Calculated properties

Crystal & Space group & Case & Theory & Remark & Average DOS within approximately ±0.4 eV of the Fermi level [states/eV per atom] \\
\hline
MgLaCu$_{2}$Al & I$\bar{4}$m2 & $\mathrm{Ba_{La}}$, sublattice concentration 1/5 & r2SCAN meta-GGA & - & 0.693 \\
TiRh$_{2}$Ni & P4/mmm & neutral $\mathrm{Ni_{Rh}}$, 32 atoms/cell & HSE06 hybrid DFT & - & 0.599 \\
Sr3CaAl8 & Cm & - & r2SCAN meta-GGA & - & 0.459 \\
MgZrRhZn & F$\bar{4}$3m & - & r2SCAN meta-GGA & - & 0.606 \\
PtPd$_{2}$Ag$_{3}$ & P$\bar{3}$m1 & $\mathrm{Cu_{Pd}}$ (next to 6 Ag and 6 Pd), 8.33% Cu substitution & HSE06 hybrid DFT & doubtful & 0.392 \\
Ti4AgC3 & P63/mmc & Cu substituting for Ag, 25% Cu & r2SCAN meta-GGA & - & 0.434 \\
Pt$_{2}$SSe$_{2}$Te & Pm & $\mathrm{As_{Te}}$ (site 2 of 2), sublattice concentration 1/4 & r2SCAN+D3(BJ) & - & 0.196 \\
HfIr2Zn & Fm-3m & neutral Zn vacancy, 32-atom cell & GGA-PBEsol & doubtful & 0.269 \\
γ-titanium aluminide & P4/mmm & $\mathrm{Rh_{Ti}}$, 25% Rh substitution & GGA-PBEsol & - & 0.802 \\
NbPd$_{5}$ & C2/m & $\mathrm{Pt_{Pd}}$ (site 2 of 3), 20% Pt substitution & rev-vdW-DF2 & - & 0.810 \\
La$_{2}$AsSb & P6$_{3}$/mmc & neutral $\mathrm{V_{La}}$, 32 atoms/cell & r2SCAN+D3(BJ)-ATM & - & 0.489 \\
Zr$_{8}$C$_{4}$O & P$\bar{4}$m2 & $\mathrm{B_{C}}$ (site 3 of 3), sublattice concentration 1/8 & HSE06 hybrid DFT & - & 0.371 \\